DFT results

At the rev-vdW-DF2//r²SCAN+rVV10 level, the etch step (*Si)2(*SiH)SiH + HCl(g) → (*Si)2SiHCl + *SiH2 (HCl breaking the Si-Si dimer bond; doped with P; P in place of a subsurface Si, two bonds from the site) on (100) silicon with a 2×1 dimer reconstruction and every dimer atom singly H-terminated (1.18 nm² slab model) (remark: not checked against measurements; a state is metallic, and so sensitive to the k-mesh; for very heavy doping, and the dopant's effect is uncertain by about 0.1 eV) shows a reaction energy from separated reactants to product of -0.73 eV.
According to r²SCAN+rVV10//rev-vdW-DF2, the reaction Ni(dmap)2* → Ni(CH3N(CH3)CH2C(CH3)O)(dmap)* + H* on Ni-terminated δ-Ni2Si(100) (axes b < a < c) (dmap: 1-dimethylamino-2-propoxide) (remark: this method puts whole depositions too far uphill) has a reaction energy with each species adsorbed separately of -0.58 eV.
At the r²SCAN+rVV10//rev-vdW-DF2 level, the reaction Ni(tmeda)Cl* + Al(CH3)2Cl2* → Ni(tmeda)(CH3)Cl* + Al(CH3)Cl2* on Al/Ni-terminated NiAl(110) (tmeda: tetramethylethylenediamine) (remark: this method puts whole depositions too far uphill; a bond is so stretched that an adsorbate may be little more than its pieces) shows a reaction energy with each species adsorbed separately of 0.28 eV.
According to rev-vdW-DF2, the decomposition of surface-bound HCO to surface-bound CH and oxygen adatom on Ni(111) (remark: not checked against measurements) has a reaction energy with each species adsorbed separately of -0.52 eV.
At the RPBE//rev-vdW-DF2 level, SiBr2I2* → SiBrI2* + Br* on the Si-terminated tetragonal MoSi2(112) surface (remark: not checked against measurements; an adsorbate has partly split) shows a reaction energy with each species adsorbed separately of -0.70 eV.
At the r²SCAN+rVV10//rev-vdW-DF2 level, the reaction Rh(cod)(Cp)* → Rh(cyclo[CH2CH2CHCHCH2CHCHCH])(Cp)* + H* on Rh(211) (cod: 1,5-cyclooctadiene) (remark: this method puts whole depositions too far uphill; the slab's lower magnetic state isn't used) shows a reaction energy with each species adsorbed separately of -1.33 eV.
According to RPBE//rev-vdW-DF2, Sc(C2H4)Cl2(ads) → ScCl2(ads) + C2H4(ads) on mixed-terminated (Al/Sc) Al3Sc(111) (remark: this method puts whole depositions too far uphill) has a reaction energy with each species adsorbed separately of -0.09 eV.
According to RPBE//r²SCAN+rVV10, the reaction HexSH → C6H13S* + H* (by S-H scission; HexSH = hexanethiol) on clean W(110) (slab cell with a surface area of 1.13 nm²) (remark: not checked against measurements) has an adsorbed-product state energy with respect to the isolated reactants of -2.11 eV.
At the rev-vdW-DF2//r²SCAN+rVV10 level, the reaction O-H* + Hf(NMe2)4 → O-Hf(NMe2)3* + HNMe2 (Hf(NMe2)4 = tetrakis(dimethylamido)hafnium) on amorphous MoO3 with 4.1 OH per nm² (a model of molybdenum's native oxide) (1.46 nm² cell) (remark: not checked against measurements; its electronic state is in doubt; one patch of a glass that a learned potential made) shows a reaction energy including product desorption, relative to the separated reactants of -1.59 eV.
According to HSE06-D3(BJ)//r²SCAN+rVV10, the reaction H* + H* → H2(g) (recombinative desorption) at two bonded surface atoms (Si-H and Ge-H) on H-covered Si(110) (1.25 nm² cell) (remark: not checked against measurements; other bonds change too; the surface rearranged as it relaxed) has a reaction energy ΔE_r to the isolated products of 1.85 eV, a reaction energy ΔE before by-product desorption, products adsorbed of 1.76 eV and a desorption energy of the gaseous product of 0.09 eV.
At the ωB97M-V//r²SCAN+rVV10 level, the reaction O-H* + MoO2Cl2 → O-MoO2Cl* + HCl at a full inhibitor layer of butylphosphonic acid (bound by BuPO3H2 + OH* → PC4H10O3* + H2O; 3.4 per nm²) on a-SiO2 (4.1 OH/nm²) (slab cell with a surface area of 1.45 nm²) (remark: not checked against measurements; one patch of a glass that a learned potential made; the slab has a lower form) shows an adsorbed-product state energy with respect to the isolated reactants of 0.80 eV.
At the optB88-vdW//rev-vdW-DF2 level, the decomposition of surface-bound Al(CH3)3F to surface-bound Al(CH3)3 and fluorine adatom on Ru(0001) (remark: this method puts whole depositions too far uphill; a bond is so stretched that an adsorbate may be little more than its pieces; a pose with a barely broken bond is lower) shows a reaction energy with each species adsorbed separately of 1.41 eV.
At the RPBE//rev-vdW-DF2 level, the reaction Al(CH3CH(CH2)CH3)(acac)* → Al(acac)* + CH3CH(CH2)CH3* on Al-terminated θ-CuAl2(001) (acac: acetylacetonate) (remark: this method puts whole depositions too far uphill; the surface itself rearranges) shows a reaction energy with each species adsorbed separately of 0.91 eV.
According to r²SCAN+rVV10, the reaction Ru(tmm)(CO)3 → Ru(tmm)(CO)2* + CO* (Ru(tmm)(CO)3 = tricarbonyl(trimethylenemethane)ruthenium) at a full inhibitor layer of 1-octanethiol (bound by OctSH → C8H17S* + ½ H2; 6.1 per nm²), less one molecule per cell, on clean Cu(111) (slab cell with a surface area of 1.48 nm²) (remark: not checked against measurements; the inhibitors move aside, over an unknown barrier) has an adsorbed-product state energy with respect to the isolated reactants of 2.13 eV.
At the RPBE//r²SCAN+rVV10 level, the reaction 2 Sb (top layer) → Sb2(g) + a dimer vacancy (desorption of a group V dimer) at the two atoms of one dimer (bare Sb and bare Sb) on clean strained-Si (001) surface (2×1, +3.0% in-plane strain) (lateral cell area of 2.51 nm²) (remark: not checked against measurements) shows a reaction energy ΔE_r to the isolated products of 4.59 eV.
At the RPBE//r²SCAN+rVV10 level, the ligand transfer Cl* + Zn(C2H5)2 → C2H5* + ZnCl(C2H5), which hands C2H5 to a top Cu atom (originally bonded to 4 Cl) on CuCl2(001) (1.67 nm² cell) (remark: not checked against measurements; a lower magnetic state may exist; its electronic state is in doubt; the product has a lower form) shows a reaction energy at infinite separation of both reactants and products of -0.22 eV and a product desorption energy of -0.13 eV.
According to HSE06-D3(BJ)//r²SCAN+rVV10, the reaction HfCp(OMe)3 → Hf(C5H5)(OMe)2* + OMe* (HfCp(OMe)3 = (cyclopentadienyl)trimethoxohafnium) on a-HfO2 (6.7 OH/nm²) (slab cell with a surface area of 1.19 nm²) (remark: not checked against measurements; one patch of a glass that a learned potential made) has an adsorbed-product state energy with respect to the isolated reactants of -2.46 eV.
At the rev-vdW-DF2 level, the reaction Si3H8* + Br* → SiH3SiH2SiH2* + HBr* on Si-terminated TaSi2(10-12) (remark: not checked against measurements) shows a reaction energy with each species adsorbed separately of 0.55 eV.
According to rev-vdW-DF2, SiH3Cl(ads) → SiH3(ads) + Cl(ads) on Si-terminated C54-phase TiSi2(111) (remark: not checked against measurements; a pose with a barely broken bond is lower) has a reaction energy with each species adsorbed separately of -0.38 eV.
According to optB88-vdW//rev-vdW-DF2, the decomposition of surface-bound CH3CH2I to surface-bound C2H5 and iodine adatom on Ir(111) (remark: not checked against measurements) has a reaction energy with each species adsorbed separately of -1.26 eV.
According to rev-vdW-DF2, the surface step H2* + Cl* → HCl* + H* over Co/Si-terminated CoSi(100) (remark: not checked against measurements) has a reaction energy with each species adsorbed separately of 1.14 eV.
At the r²SCAN+rVV10 level, the reaction Ru(chd)(CO)3 → Ru(chd)(CO)2* + CO (Ru(chd)(CO)3 = tricarbonyl(1,3-cyclohexadiene)ruthenium) on amorphous Si3N4 with 4.3×10¹⁴ cm⁻² NH2 and 4.3×10¹⁴ cm⁻² NH (slab cell with a surface area of 1.16 nm²) (remark: not checked against measurements; its edge-sharing tetrahedra may be unusually reactive; one patch of a glass that a learned potential made; the slab has a lower form) shows an adsorbed-product state energy with respect to the isolated reactants of 0.25 eV, a reaction energy including product desorption, relative to the separated reactants of 0.45 eV and a desorption energy of the gaseous by-product of 0.20 eV.
At the optB88-vdW//rev-vdW-DF2 level, the surface reaction Al(CH3)2Cl2(ads) + Ti(CH3)Cl2(ads) → Ti(CH3)2Cl2(ads) + Al(CH3)Cl2(ads) on Al-terminated Al3Ti(110) (remark: this method puts whole depositions too far uphill) shows a reaction energy with each species adsorbed separately of -0.51 eV.
According to rev-vdW-DF2 on r²SCAN+rVV10 geometries, the reaction Si-O + H2O → Si-OH + H-O of one molecule with one Si-O bond in amorphous MgSiO3 (lowest found in a search over such bonds) (remark: the same calculation in r2SCAN+rVV10 missed its lab check on reaction energies; a learned potential made the glass; the search is unsure in glasses with a metal) has a reaction energy relative to the gas-phase molecule and the pristine glass (negative = exothermic) of -0.64 eV.
At the r²SCAN+rVV10 level, the reaction Si-O + HF → Si-F + H-O of one molecule with one Si-O bond in organosilicate glass (SiCOH) with 25% of its bridges as Si-CH2-Si (Si32C16O48H32 model) (average of 3 typical bonds) (remark: this method missed its lab check on reaction energies; the glass is a bond-switching model) shows a reaction energy relative to the gas-phase molecule and the pristine glass (negative = exothermic) of 0.33 eV.
At the r²SCAN+rVV10//rev-vdW-DF2 level, RhF6* dissociation to RhF5* + F* on Si-terminated RhSi(011), a MnP-type structure indexed with b < a < c (remark: this method puts whole depositions too far uphill) shows a reaction energy with each species adsorbed separately of -3.01 eV.
At the r²SCAN+rVV10 level, the reaction MoOCl4 → MoOCl3* + Cl* on bare Mo(110) (1.12 nm² cell) (remark: not checked against measurements) shows an adsorbed-product state energy with respect to the isolated reactants of -7.10 eV.
At the optB88-vdW//rev-vdW-DF2 level, the reaction Ni(acac)* → Ni* + acac* on Si-terminated NiSi2(111) (acac: acetylacetonate) (remark: this method puts whole depositions too far uphill) shows a reaction energy with each species adsorbed separately of 0.16 eV.
At the optB88-vdW//rev-vdW-DF2 level, the reaction CH2NH* → CH2N* + H* on N-terminated ε-TaN(10-11) (remark: not checked against measurements) shows a reaction energy with each species adsorbed separately of -0.36 eV.
According to RPBE//rev-vdW-DF2, the surface reaction AlH(ads) → Al(ads) + H(ads) on Al/Rh-terminated RhAl(110) (remark: this method puts whole depositions too far uphill) has a reaction energy with each species adsorbed separately of 0.12 eV.
At the rev-vdW-DF2 on r²SCAN+rVV10 geometries level, the reaction Si-O + HF → Si-F + H-O of one molecule with one Si-O bond in amorphous SiO2 with one OH group per six Si atoms (Si36O75H6 model) (one bond selected for low E_TS, r = 1.64 Å, CN(attacked Si) = 4 O, CN(leaving O) = 2 Si, θ(Si–O–Si) = 120°) (remark: the same calculation in r2SCAN+rVV10 missed its lab check on reaction energies; the glass is a bond-switching model; counted from a lower form of the glass) shows a reaction energy relative to the gas-phase molecule and the pristine glass (negative = exothermic) of -0.46 eV.
At the optB88-vdW//r²SCAN+rVV10 level, the reaction C4H10O3P* + H2 → BuPO3H2 + H* at a full inhibitor layer of butylphosphonic acid (bound by BuPO3H2 + OH* → PC4H10O3* + H2O; 5.4 per nm²) on a-Al2O3 (7.2 OH/nm²) (slab cell with a surface area of 1.11 nm²) (remark: r2SCAN+rVV10 missed its lab check on layers' densities and losses; one patch of a glass that a learned potential made; the reference surface relaxed to a lower form; the slab has a lower form) shows an adsorbed-product state energy with respect to the isolated reactants of 1.55 eV.